Simulation summary

orthorhombic Cl4 H2 S1 Zn4 (space group Cmc21) (temperature: 300) was studied in Boltzmann equation in the hybrid HSE06, where its average lattice thermal conductivity at room temperature (HSE06) equals 0.72 W/m·K, its smallest principal value of the HSE06 BTE lattice thermal conductivity tensor at room temperature equals 0.67 W/m·K, its lattice thermal conductivity anisotropy ratio κ_max/κ_min at room temperature (BTE, HSE06) equals 1.13, its mean frequency-normalised phonon linewidth at room temperature from HSE06 Boltzmann transport equals 4.55 % and its ratio of coherences' conductivity κC to total lattice thermal conductivity at room temperature (Boltzmann equation, HSE06) equals 21.65 %.

Within DFT-r2SCAN, monoclinic praseodymium iron oxide PrFeO4 (space group C2/c) (remark: 4f moments left out) is found to have a highest magnetic moment on any atom of 2.17 μ_B, a magnetisation μ0M of 0.00 T and a magnetic energy difference ΔE = E_other − EFM (lowest-energy other order) of -28.6 meV per magnetic atom.

trigonal titanium rhenium oxide TiRe5O18 (space group P-3m1) was studied in DFT-r2SCAN, where its E_form equals -1.9 eV/atom.

the (011) orthorhombic Ca1 Dy2 N6 Ta2 W1 surface (space group Pnma) was studied in DFT-r2SCAN, where its work function equals 3.0 eV.

orthorhombic Al8 Hf6 Ta3 Ti3 W1 (space group Cmm2) was studied in DFT-PBEsol, where its modulus of elasticity in shear equals 86 GPa and its elastic modulus (E) equals 213 GPa.

Within DFT-HSE06, hexagonal yttrium silver oxide YAgO2 (space group P63/mmc) is found to have a computed direct gap Eg^dir of 4.35 eV.

rhombohedral lanthanum silver titanium oxide LaAgTi2O6 (space group R32) was studied in r²SCANh, where its average volume per atom equals 12 Å^3/atom.

In the lab, Mo2BC (Cmcm) shows a band gap of 0 eV (a metal, no gap). Mo2BC (space group Cmcm) was studied in DFT-PBEsol, where its computed VBM–CBM gap equals 0.0 eV.

cubic potassium manganese oxide KMn7O12 (space group Im-3) was studied in DFT-r2SCAN, where its highest magnetic moment on any atom equals 3.34 μ_B, its magnetisation μ0M equals 1.53 T, its magnitude of the spin polarisation P at the Fermi energy equals 100 % and its magnetic energy difference ΔE = E_other − EFM (lowest-energy other order) equals 5 meV per magnetic atom.

Zr2TiAu4 (space group I4mm) was studied in DFT-r2SCAN, where its E_form equals -0.6 eV/atom.

cubic calcium yttrium bismuth selenide CaY7Bi2Se6 (space group Fm-3m) was studied in r²SCAN+rVV10, where its net magnetic moment μ equals 0.0 μB per atom.

Within r²SCAN+rVV10, rhombohedral In1 Li1 S1 Se1 (space group R3m) is found to have a D_calc of 4.85 g/cm^3, a formation energy with respect to competing phases of 34 meV/atom and a cohesive energy (E_coh) of 3.55 eV/atom.

monoclinic sodium thallium gallium telluride NaTlGa2Te3 (space group C2/m) (temperature: 300) was studied in Boltzmann equation in r²SCAN+rVV10, where its average lattice thermal conductivity at room temperature (r2SCAN+rVV10) equals 0.65 W/m·K, its 300 K lattice thermal conductivity (LTC) in the lowest-κ direction from r2SCAN Boltzmann transport calculations equals 0.57 W/m·K, its max-to-min anisotropy ratio of the phonon thermal conductivity at room temperature from r²SCAN BTE calculations equals 1.41, its r2SCAN BTE mode-averaged phonon linewidth normalized by frequency at room temperature equals 5.87 % and its fractional contribution of intermode tunnelling to κph at room temperature from the phonon Boltzmann equation in r2SCAN equals 21.71 %.

Within HSE06, on the structure from r²SCAN+U, monoclinic Cr1 Na4 O6 Sb1 (space group C2) is found to have an electronic contribution to the dielectric constant of 3.26.

Within DFT-r2SCAN, orthorhombic Ir1 O4 P1 (space group Imma) is found to have an average volume per atom of 12 Å^3/atom.

Within DFT-r2SCAN, the (100) monoclinic Al2 Cs4 Hg3 In2 Te12 Zn1 surface (space group C2) is found to have a γ_surf of 0.3 J/m2.